Calculated properties

crystal	symmetry	system	functional	remark	surface formation energy [J/m²]
BaPt₂As₂(100) slab	I4/mmm	8.9 Å film	vdW-DF3-opt2	doubtful: it includes the strain energy of another functional's geometry	0.98
InGa₂Sn(101) slab	P4/nmm	4.1 Å film	r2SCAN	doubtful: it includes the strain energy of another functional's geometry	0.30
TiV₃(001) slab	Cmcm	10.5 Å film	vdW-DF-C09	doubtful: it includes the strain energy of another functional's geometry	2.69
hafnium indium carbide(112̄0) slab	R3m	9.8 Å film	vdW-DF	doubtful: it includes the strain energy of another functional's geometry	2.11